Computed values

crystal  symmetry  case  functional  remark  result
ordered Hf0.5Zr0.5O2  Pc, no. 7  Cr_Hf defect, total magnetic moment 1 μB for q = +1 and 2 μB for q = 0  HISS  the host also self-traps holes; such barriers missed their lab check, and real ones can be far lower  classical hole capture barrier at charge 0 from the configuration coordinate diagram 0.00 eV; Marcus activation energy for hole capture by the defect in charge state 0 0.00 eV
bare TiN(100)  -  O atom (bonded to C, and to Ti of the surface) of intact adsorbed COS, coverage 0.86 per nm²  PBEsol ΔSCF on r²SCAN+rVV10 geometries  not checked against measurements  BE(O 1s) + Φ(adsorbate-free surface) − BE(O 1s, O bonded to C in COS gas) -6.16 eV
bcc Mo(001) / Cu-terminated θ-CuAl2(001) junction  -  stack order bottom → top, 4:1 coincidence-lattice match, strained by at most 2.5%, twist angle 45° between consecutive crystals' close-packed rows  DFT-r2SCAN  an idealized interface; the two crystals' first layers interlock; a layer is distorted or partly rebuilt; a lower structure may exist  d_int between the lower Mo and the upper CuAl2 0.08 angstrom
aminated monoclinic HfO2(001) with 3.8 bridging NH2 and 3.8 bridging OH per nm²  -  recoil ejection of O from the surface, 1.06 nm² slab at 0 K, O launched along the outward normal from 1.25 Å below the top atom, 2 bonds to substrate Hf  HSE06 on r²SCAN geometries  not checked against measurements  ΔE for removal of neutral O to infinity (all atoms frozen) 9.31 eV